First-principles data

La on Hf's site next to Si on Hf's site in monoclinic HfO2 [P21/c] (charge 0, spin 1/2, about C1 symmetry, nucleus: O with 1 Si at 1.74 Å, 1 Hf at 2.26 Å and 1 La at 2.60 Å, 2.1 Å from the atom with the most spin) was studied in HSE (remark: a lower, rearranged state exists), where its isotropic ¹⁷O hyperfine constant A<sub>iso</sub> equals -78.3 MHz, its anisotropic ¹⁷O hyperfine coupling constant b (A∥ = a + 2b) equals -68.9 MHz, its quadrupolar coupling constant χ of oxygen-17 equals 7.26 MHz, its EFG asymmetry (V<sub>xx</sub> − V<sub>yy</sub>)/V<sub>zz</sub> equals 0.44, its site spin magnetisation (Voronoi-cell integration) equals 0.416 electrons and its l = 0 projected spin population in the atom's PAW sphere equals 0.012 electrons.